First-principles data

According to SCAN, the (010) surface of Cd3STe2 (Imm2) (13.3 Å film) has an EA of 4.2 eV.
At the DFT (LDA) level, a (110) slab of tetragonal GaGe2Sb (I-42d, No. 122) (4.2 Å thin film) shows an EA of 4.6 eV.